Simulation summary

Si-face 3C-SiC(111) terminated with 2/3 Br and 1/3 Cl under −2.5% strain / DFT (PBEsol) (remark: counted from the hydrogen-terminated face) / change in surface stress (Δf): -9.76 N/m
magnesium-doped GaP with a dopant concentration of 10^17.05 cm⁻³, grown at 750 °C and anion share 0.7 / VASP (PBEsol with hybrid band edges) / log10 of the hole concentration in cm⁻³: 17.02 / acceptor ionization energy: 0.0392 eV / log10 of the compensating charge concentration in cm⁻³: 14.74 / supersaturation of the dopant: -0.181 eV
LiAlO2 (C2/c) / DFT (r2SCAN) / E_f: -2.95 eV atom⁻¹; vs expt.: LiAlO2 (γ, P41212): formation enthalpy -1188.7 kJ/mol (298.15 K, solution calorimetry)
AgTi2S4 (P3m1) / vdW-DF-cx / atomic volume: 17.8 Å³ per atom
BaCaSiS4 (Pnma) / an estimate of Eu²⁺'s light (r2SCAN+U ΔSCF and a learned potential's force constants) / estimated Eu²⁺ Stokes shift: 0.42 eV / estimated Eu²⁺ emission bandwidth at 300 K: 253 meV
ScPt2In(110) (Fm-3m) / learned potential, on a structure that it relaxed and DFT didn't / carbon adatom adsorption energy Ead predicted by an ML potential on its own relaxed structure: 2.48 eV / ΔE_ads of CH3 (ML potential for both geometry optimisation and energy): 0.62 eV / carbon adsorption energy minus CH3 adsorption energy, relaxed and evaluated with a machine-learning interatomic potential: 1.86 eV
Ti2W (I4/mmm) / DFT (PBE) / atomic volume: 16.7 Å³ per atom
Ca3Ni5In (Imma) / DFT (PBE) / atomic volume: 17.2 Å³ per atom
GdLu2Cd3 (P4/mmm) / DFT (r2SCAN) / density ρ: 9.35 g/cm³ / energy relative to the most stable decomposition products: 2 meV/atom / cohesive energy (E_coh): 2.98 eV atom⁻¹ / DOS at EF: 0.71 per eV per atom
Ba4La2NiO8 (I4/mmm) / DFT (r2SCAN) / atomic volume: 17.6 Å³ per atom
NpAl2Si (P4/mmm) / DFT (r2SCAN) / density ρ: 7.30 g/cm³ / cohesive energy (E_coh): 4.40 eV atom⁻¹ / DOS at EF: 0.786 per eV per atom
SrPd2Ge2 (I4/mmm) / r2SCAN+rVV10 / atomic volume: 19.6 Å³ per atom
TlBi4O4Cl7(010) (C2221) / DFT (r2SCAN) / semilocal ionization energy: 7.80 eV / electron affinity χ from a semilocal functional: 5.76 eV
perovskite NdRhO3 (Pnma) / DFT (r2SCAN) (remark: 4f levels left out) / calculated smallest valence-to-conduction band separation at the same k-point: 0.90 eV
Au3Pt/Re/Os(0001) at 200 °C / VASP (RPBE) / d-band centre position Ed: -3.77 eV / lowest second-layer exchange energy: 1.57 eV / E_ads(CO): -1.10 eV / stretching frequency ν(M–CO) at the on-top site: 450 cm^-1 / coverage of CO: 0.052 ML
ilmenite NaSbO3 (R-3) / DFT (r2SCAN) / Eb (hydrogenic donor): 144.02 meV / effective donor Bohr radius aD: 7.1 Å / total (electronic + ionic) dielectric constant ε0 for screening of a point charge: 7.3
NV⁻ center with Sn at a back site in 3C-SiC with 2% ¹³C and 2.5% ²⁹Si / VASP (HSE06) and PyCCE / ¹³C isotropic hyperfine constant a at the C1 site: 76.3 MHz / nuclear spin memories per defect: 0.447 / T2*: 2.50 µs
KSrSb (Pnma) / r2SCAN+rVV10 / magnetic moment: 0.00 μB per atom
HF/trifluoroacetic acid at 280 °C and 3000 Pa / PySCF (B3LYP, small basis) (remark: the pressure is the additive's, beside 1,000 Pa of HF) / transition-state energy with the helper on nitride: -0.44 eV / proportion of the nitride etch rate attributable to the co-reactant: 0.39 / TS energy of the additive-assisted pathway on oxide: 0.11 eV / log10 of the nitride etching rate in nm min⁻¹: -1.65 / log10 of the selectivity toward nitride: 1.84
Pd7InPo2 (I4/mmm) / DFT (r2SCAN) / calculated band gap: 0.00 eV
Ca2YPd (Pnma) / DFT (r2SCAN) / largest local moment: 0.08 μ_B / magnetization: 0.05 T / absolute spin polarisation at the Fermi level: 8 %
beta-HfNBr (R-3m), (0001) surface / HSE06, with the vacuum from r2SCAN+rVV10 / ionisation energy calculated with HSE06: 6.78 eV / hybrid-functional (HSE06) electron affinity at the most stable facet: 3.96 eV
CdTaF7 (Imma) / DFT (r2SCAN) / hole self-trapping energy: 1.45 eV / position of the hole polaron level relative to the valence band edge: 3.76 eV
CuGaSe2:Li ([Li] = 10^19 cm⁻³, growth temperature 600 °C, anion share 1, Cu share 1) / HSE with 33% exact exchange / acceptor ionization energy: 0.0408 eV
SrCu2O2 (I41/amd), no spin / r2SCAN+rVV10 / density ρ: 5.71 g/cm³ / cohesive energy (E_coh): 4.73 eV atom⁻¹; vs expt.: SrCu2O2 (I41/amd): density 5.51 g/cm³ (single crystal, direct density measurement)
NbRuBi(110) (F-43m) / r2SCAN+rVV10 / ionization potential (IP): 4.19 eV
Hf2Hg (I4/mmm), (001) surface, another cut / r2SCAN+rVV10 / WF: 4.14 eV
KPbLaF6 (Imm2) / DFT (r2SCAN) / atomic volume: 17.3 Å³ per atom
ThRuSi3(110) (I4mm) / r2SCAN+rVV10 / surface energy γ: 1.81 J m⁻²
ThHf2Bi (Cmcm) / DFT (r2SCAN) / magnetic moment: 0.00 μB per atom
AlB2-type ZrB2(10-12) / r2SCAN+rVV10 / surface energy γ: 3.81 J m⁻²
0.5 µm Ga4As3P film with a doping density of 1 × 10^15 cm^-3 / VASP (mBJ) / electrical breakdown voltage: 22.2 V / impact ionisation threshold for electrons: 3.01 eV / electron drift velocity vd at breakdown: 0.528 10⁷ cm/s